Calculated properties

Calculations on Pbcn Mo2C(010) on Fm-3m Na2S(111) with r2SCAN+rVV10 with HSE06 band edges (remark: this method failed a lab check: a barrier's change between two metals on one substrate) yield an electron barrier of 0.229 eV and a hole barrier of 3.36 eV.
With r2SCAN+rVV10 with HSE06 band edges, we obtain for the face-centered cubic Pt(100)/cubic RbHgF3(100) interface (remark: this method failed a lab check: a barrier's change between two metals on one substrate) an electron barrier of 0.848 eV and a hole barrier of 1.38 eV.
With r2SCAN+rVV10 with HSE06 band edges, we obtain for the α-W(110)/monazite-type LaVO4(011) interface (remark: this method failed a lab check: a barrier's change between two metals on one substrate) an electron barrier of 0.872 eV and a hole barrier of 4.25 eV.
Calculations on the orthorhombic SrSn(001)/cubic CuCl(110) interface with r2SCAN+rVV10 with HSE06 band edges (remark: this method failed a lab check: a barrier's change between two metals on one substrate) yield an electron barrier of 0.956 eV and a hole barrier of 1.41 eV.
Calculations on Pm-3m HfIr3(110) on Pnma GdScO3(100) with r2SCAN+rVV10 with HSE06 band edges (remark: this method failed a lab check: a barrier's change between two metals on one substrate; 4f levels left out) yield an electron barrier of 2.75 eV and a hole barrier of 3.54 eV.
Calculations on the orthorhombic Pd2B(110)/hexagonal In2Se3(10-10) interface with r2SCAN+rVV10 with HSE06 band edges (remark: this method failed a lab check: a barrier's change between two metals on one substrate) yield an electron barrier of 0.753 eV and a hole barrier of 1.11 eV.
With r2SCAN+rVV10 with HSE06 band edges, we obtain for monolayer GaTe on NbSe2 (remark: this method failed a lab check: a barrier's change between two contacts, against spectra) an electron barrier of 1.65 eV and a hole barrier of 0.469 eV.
Calculations on the trigonal TiTe2(0001)/tetragonal CuInS2(101) interface with r2SCAN+rVV10 with HSE06 band edges (remark: this method failed a lab check: a barrier's change between two metals on one substrate) yield an electron barrier of 0.510 eV and a hole barrier of 0.678 eV.
With r2SCAN+rVV10 with HSE06 band edges, we obtain for the cubic ErSb(100)/tetragonal SnO2(100) interface (remark: this method failed a lab check: a barrier's change between two metals on one substrate; 4f levels left out) an electron barrier of -0.547 eV and a hole barrier of 3.40 eV.
With r2SCAN+rVV10 with HSE06 band edges, we obtain for the hexagonal Cd(0001)/α-Li2O(111) interface (remark: this method failed a lab check: a barrier's change between two metals on one substrate) an electron barrier of 4.43 eV and a hole barrier of 2.23 eV.
Calculations on a La0.8Si0.2O1.37N0.15/4H-SiC gate stack with r2SCAN with hybrid band edges (remark: a learned potential made the glass; this method failed a lab check: barrier for electrons) yield an electron barrier of 0.767 eV.
With r2SCAN with HSE06 band edges, we obtain for Sm on GaSb(110) (remark: this method failed a lab check: a barrier's change between two contacts on one III–V crystal; this method failed a lab check: a barrier's change between two nitrides or other such compounds on Si or Ge; 4f levels left out) an electron barrier of 0.297 eV and a hole barrier of 0.240 eV.
Calculations on the cubic Ba3SnO(110)/monoclinic Cu2SnS3(010) interface with r2SCAN+rVV10 with HSE06 band edges (remark: this method failed a lab check: a barrier's change between two metals on one substrate) yield an electron barrier of -0.0765 eV and a hole barrier of 0.679 eV.
With r2SCAN+rVV10 with HSE06 band edges, we obtain for the α-W(111)/β-BaO2H2(10-1) interface (remark: this method failed a lab check: a barrier's change between two metals on one substrate) an electron barrier of 2.28 eV and a hole barrier of 4.20 eV.
With r2SCAN+rVV10 with HSE06 band edges, we obtain for the cubic CoGa(110)/cubic GeTe(100) interface (remark: this method failed a lab check: a barrier's change between two metals on one substrate) an electron barrier of 0.159 eV and a hole barrier of 0.123 eV.
Calculations on the cubic Co2MnGa(110)/cubic Ge(110) interface with r2SCAN+rVV10 with HSE06 band edges (remark: this method failed a lab check: a barrier's change between two metals on one substrate) yield an electron barrier of 0.464 eV and a hole barrier of 0.207 eV.